DFT results

With DFT (r2SCAN), we obtain for a (160) slab of orthorhombic ordered GaSb0.5As0.5 in #31 a surface energy σ of 0.51 J/m².

With DFT (r2SCAN), we obtain for a (212) slab of tetragonal TaMo3 in #123 a surface energy σ of 3.22 J/m².

Calculations on a (0001) slab of rhombohedral VFe5AlSi3 in #160 (no spin) with DFT (r2SCAN) (remark: may be polar) yield a surface energy σ of 2.81 J/m².

Calculations on a (011) slab of monoclinic Rb2CuZnSiAs3 in #6 with r2SCAN+rVV10 yield a surface energy σ of 0.45 J/m².

Calculations on a (110) slab of tetragonal Li2B4O7 in #110 with DFT (r2SCAN) yield a surface energy σ of 1.30 J/m².

With r2SCAN+rVV10, we obtain for a (10-14) slab of rhombohedral KRhSe2 in #166 a surface energy σ of 0.60 J/m².

With DFT (r2SCAN), we obtain for a (101) slab of tetragonal YSi3 in #139 a surface energy σ of 0.89 J/m².

With DFT (r2SCAN), we obtain for a (010) slab of orthorhombic RaTl in #63 a surface energy σ of 0.25 J/m².

Calculations on a (10-2) slab of monoclinic GdBiFe2O6 in #6 with DFT (r2SCAN) yield a surface energy σ of 0.99 J/m².

With DFT (r2SCAN), we obtain for the (010) surface of LiAl(CN2)2 in Pbcn a surface energy σ of 0.62 J/m².

Calculations on the (110) surface of SrGe2 in I41/amd with DFT (r2SCAN) yield a surface energy σ of 0.58 J/m².

Calculations on a (103) slab of tetragonal CaAu2Ga8 in #139 with DFT-PBEsol yield a surface energy σ of 0.78 J/m².

With DFT (r2SCAN), we obtain for a (20-21) slab of 8H-SiC in #186 (remark: may be polar) a surface energy σ of 3.17 J/m². Experimentally, SiC (hexagonal, P63mc) has a mean surface energy of 3 J/m².

Calculations on the (0001) surface of Sc2Cd2O in P-3m1 with r2SCAN+rVV10 yield a surface energy σ of 1.07 J/m².

With DFT (r2SCAN), we obtain for a (201) slab of orthorhombic DyMgB4 in #65 a surface energy σ of 2.10 J/m².

Calculations on a (100) slab of cubic Fe7Ga4Al20 in #200 (no spin) with DFT (r2SCAN) (remark: may be polar) yield a surface energy σ of 1.65 J/m².

Calculations on the (100) surface of Mg2Sn2As3P in C2 with r2SCAN+rVV10 yield a surface energy σ of 0.87 J/m².

Calculations on a (100) slab of monoclinic ordered Cd0.5Zn0.5S2 in #14 with DFT (r2SCAN) yield a surface energy σ of 0.35 J/m².

Calculations on a (10-14) slab of rhombohedral MgNbO3 in #148 with DFT (r2SCAN) yield a surface energy σ of 0.76 J/m².

Calculations on a (01-11) slab of alpha-HgS in #152 with DFT (r2SCAN) yield a surface energy σ of 0.31 J/m².

With DFT (r2SCAN), we obtain for the (01-12) surface of MgZnSiO4 in R3 (remark: perhaps lowered by a distortion) a surface energy σ of 1.20 J/m².

With DFT (r2SCAN), we obtain for a (331) slab of cubic Ta2WTc in #225 a surface energy σ of 3.40 J/m².

Calculations on the (01-12) surface of Sc2Mo3O12 in R-3c with DFT (r2SCAN) yield a surface energy σ of 0.36 J/m².

With DFT (r2SCAN), we obtain for a (010) slab of orthorhombic B2O3 in #60 a surface energy σ of 0.63 J/m². When B2O3 (phase not stated) is measured, the mean surface energy is 0.096 J/m² (solid).